Calculated properties

LDA predicts that an Ag_Hf center in HfGeO4 [C2/c, no. 15] (1 in 4) (remark: doubtful: it includes the strain energy of another functional's geometry) has a substitution energy of 14.1 eV.
r²SCAN+SOC gives ordered Ta0.5Nb0.5Pt2 [Cmmm, no. 65] a density of states within about 0.4 eV of the Fermi energy of 0.403 states/eV per atom.
HSE06 gives Co3Pt4Ni [I4/mmm, no. 139] (remark: doubtful: it includes the strain energy of another functional's geometry) a formation energy per atom of -0.4 eV/atom.
HISS predicts that a neutral Va_O center (site 8 of 8) in HfTi2VO8 [Cm, no. 8] (36-atom cell) has a theoretical largest energy gap near the Fermi level of 3.062 eV, a theoretical energy of the lowest unoccupied state relative to the highest occupied state of 3.062 eV, a net spin magnetisation per cell of 5 μ_B and a largest atomic spin magnetic moment of 1.550 μ_B.
LDA predicts that a two-dimensional crystal of ordered PtSe1.5Te0.5 [Pm, no. 6] (2 layers) (remark: doubtful) has an ionization energy of 4.6 eV.
LDA gives a neutral Va_Sc center (site 3 of 3) in Sc5AuAl4 [P4/mmm, no. 123] (40-atom cell, from the pure elements) (remark: doubtful: it includes the strain energy of another functional's geometry) a formation energy E_f of 1.6 eV.
HSE06 gives C substituting for Si (site 2 of 4) in HfTi4Mo3Si8 [Pmm2] (1 in 16) a density of states within about 0.4 eV of the Fermi energy of 0.395 states/eV per atom.
r²SCAN predicts that CaNiSi3 [I4mm, no. 107] has a formation energy per atom of -0.5 eV/atom.